GGA-PBE gives LaRuC (P4/nmm) a density of states within about 0.2 eV of the Fermi energy of 0.913 states/eV per atom.
GGA-PBEsol predicts that CsCl-type MgAg (biaxially strained by +1.6% in the (110) plane) has a density of states within about 0.2 eV of the Fermi energy of 0.282 states/eV per atom, a mean magnitude of the group velocity on the Fermi surface of 12.69 10⁵ m/s, a ħω_p (directional average) of 8.444 eV, a direction-averaged ρλ of 9.230 10⁻¹⁶ Ω m² and a mean biaxial stress (tension positive) of 2.117 GPa.
PBEsol+SOC predicts that B2 TiOs (No. 221) (lattice fixed to that of TiMo) has a density of states within about 0.2 eV of the Fermi energy of 0.215 states/eV per atom.
r2SCAN meta-GGA gives β-CoAl (biaxially strained by +1.6% in the (001) plane) a density of states within about 0.2 eV of the Fermi energy of 0.396 states/eV per atom, a mean magnitude of the group velocity on the Fermi surface of 3.063 10⁵ m/s, a ħω_p (directional average) of 3.799 eV, a ħω_p,ab of 3.856 eV, an unscreened plasma frequency along c of 3.682 eV and a direction-averaged ρλ of 19.10 10⁻¹⁶ Ω m².
PBE+D3 gives NaAu$_{2}$ (No. 191) a density of states within about 0.2 eV of the Fermi energy of 0.239 states/eV per atom and a mean magnitude of the group velocity on the Fermi surface of 12.81 10⁵ m/s.
r2SCAN meta-GGA gives TiO (P-6m2) (remark: doubtful) a density of states within about 0.2 eV of the Fermi energy of 0.023 states/eV per atom.
DFT-LDA gives ZrTiC (No. 160) a density of states within about 0.2 eV of the Fermi energy of 0.508 states/eV per atom and a mean magnitude of the group velocity on the Fermi surface of 3.368 10⁵ m/s.
r2SCAN meta-GGA predicts that Mo$_{2}$RuCu (No. 99) has a density of states within about 0.2 eV of the Fermi energy of 0.943 states/eV per atom, a mean magnitude of the group velocity on the Fermi surface of 2.697 10⁵ m/s, a ħω_p (directional average) of 4.142 eV, a ħω_p,ab of 4.104 eV, an unscreened plasma frequency along c of 4.218 eV and a direction-averaged ρλ of 9.897 10⁻¹⁶ Ω m².
GGA-PBE predicts that Nb$_{2}$GaC MAX phase (No. 194) has a density of states within about 0.2 eV of the Fermi energy of 0.446 states/eV per atom.
GGA-PBEsol gives fcc Al (under an applied pressure of 3 GPa) a density of states within about 0.2 eV of the Fermi energy of 0.382 states/eV per atom, a mean magnitude of the group velocity on the Fermi surface of 14.77 10⁵ m/s, a shear modulus (VRH average) of 40.96 GPa, a VRH Young's modulus of 107.7 GPa, an elastic modulus C$_{11}$ of 142.1 GPa and an elastic modulus C$_{12}$ of 73.74 GPa. As measured, Al (Fm-3m) at ambient pressure has a shear modulus of 26.2 GPa (high purity, annealed) and a Young's modulus of 68.9 GPa (wire). As measured, Al (fcc, Fm-3m) at ambient pressure has a C11 of 108.2 GPa (single crystal, 298 K) and a C12 of 60.7 GPa (298 K).
GGA-PBE predicts that Hf2CO (R-3m) has a density of states within about 0.2 eV of the Fermi energy of 0.261 states/eV per atom and a mean magnitude of the group velocity on the Fermi surface of 7.191 10⁵ m/s.
DFT-LDA gives YNiBC (No. 129) a density of states within about 0.2 eV of the Fermi energy of 0.193 states/eV per atom.
WC gives ZnIn$_{2}$ (No. 225) a density of states within about 0.2 eV of the Fermi energy of 0.361 states/eV per atom, a mean magnitude of the group velocity on the Fermi surface of 13.40 10⁵ m/s, a shear modulus (VRH average) of 13.37 GPa, a VRH Young's modulus of 36.83 GPa, an elastic modulus C$_{11}$ of 71.09 GPa and an elastic modulus C$_{12}$ of 39.59 GPa.
r2SCAN meta-GGA predicts that RuIr (P-3m1) has a density of states within about 0.2 eV of the Fermi energy of 0.836 states/eV per atom, a mean magnitude of the group velocity on the Fermi surface of 5.504 10⁵ m/s, a ħω_p (directional average) of 8.097 eV, a ħω_p,ab of 8.529 eV, an unscreened plasma frequency along c of 7.154 eV and a direction-averaged ρλ of 5.171 10⁻¹⁶ Ω m².
PBE+D4 predicts that fcc Ca (Fm-3m) (-1% biaxial strain in the (111) plane) has a density of states within about 0.2 eV of the Fermi energy of 1.285 states/eV per atom, a mean magnitude of the group velocity on the Fermi surface of 3.729 10⁵ m/s, a ħω_p (directional average) of 4.064 eV, a ħω_p,ab of 4.072 eV, an unscreened plasma frequency along c of 4.048 eV and a direction-averaged ρλ of 12.37 10⁻¹⁶ Ω m².
GGA-PBEsol gives BaGe (Cmcm) a density of states within about 0.2 eV of the Fermi energy of 0.327 states/eV per atom, a mean magnitude of the group velocity on the Fermi surface of 3.564 10⁵ m/s, a ħω_p (directional average) of 2.061 eV and a direction-averaged ρλ of 50.33 10⁻¹⁶ Ω m².